Calculated properties

PBE+D3 gives Hg2PBr (R3m) (remark: doubtful: it includes the strain energy of another functional's geometry) a formation energy of -0.12 eV/atom.